Simulation summary

Task: estimate the DFT (r2SCAN) result for Ti4Ni2As3 in Amm2, orthorhombic.
Answer: phonon-limited resistivity at 300 K along the most conductive direction (r2SCAN) 78.17 uOhm cm

Q: What does phonons alone in r2SCAN, at 300 K give for BaPd2In in Pmmn, orthorhombic?
A: The conduction-electron mean free path at 300 K calculated with r2SCAN plus any correction for spin-orbit interaction is 14.7 nm and the phonon contribution to the electrical resistivity at 300 K is 13.85 uOhm cm.